First-principles data

BiO(IO3) [Pca21]; r²SCAN+rVV10 (remark: without LO-TO splitting); highest optical phonon frequency at Γ: 779 cm^-1
LiBePdBr5 [C2/m]; r²SCAN+rVV10 (remark: without LO-TO splitting); highest optical phonon frequency at Γ: 551 cm^-1
NaZr2N3 [#8]; r2SCAN (remark: without LO-TO splitting); highest optical phonon frequency at Γ: 650 cm^-1
orthorhombic barium digermanide; r²SCAN+rVV10 (remark: without LO-TO splitting); highest optical phonon frequency at Γ: 290 cm^-1
NbO2(ClO2) [C2]; r²SCAN+rVV10 (remark: without LO-TO splitting); highest optical phonon frequency at Γ: 970 cm^-1
ErSc3O6 [Pcca]; PBEsol (remark: without LO-TO splitting); highest optical phonon frequency at Γ: 670 cm^-1
magnesium indium selenide [#2]; r2SCAN (remark: without LO-TO splitting); highest optical phonon frequency at Γ: 310 cm^-1
lithium pyrosilicate [#113]; r2SCAN (remark: without LO-TO splitting); highest optical phonon frequency at Γ: 1065 cm^-1
lead metaborate [#60]; r2SCAN (remark: without LO-TO splitting); highest optical phonon frequency at Γ: 1545 cm^-1
CdAlF5 [#71]; r²SCAN+rVV10 (remark: without LO-TO splitting); highest optical phonon frequency at Γ: 669 cm^-1
BaSrCdSb2 [#36]; r²SCAN+rVV10 (remark: without LO-TO splitting); highest optical phonon frequency at Γ: 156 cm^-1
NaBiCr2O8 [#119]; r2SCAN (remark: without LO-TO splitting); highest optical phonon frequency at Γ: 928 cm^-1
lanthanum copper oxysulfide [#129]; r²SCAN+rVV10 (remark: without LO-TO splitting); highest optical phonon frequency at Γ: 473 cm^-1
KTaP2O6(P2O7) [#19]; r2SCAN (remark: without LO-TO splitting); highest optical phonon frequency at Γ: 1349 cm^-1
CaCd2P2 [#164]; r²SCAN+rVV10 (remark: without LO-TO splitting); highest optical phonon frequency at Γ: 261 cm^-1
calcium thiocyanate [#14]; r²SCAN+rVV10 (remark: without LO-TO splitting); highest optical phonon frequency at Γ: 2126 cm^-1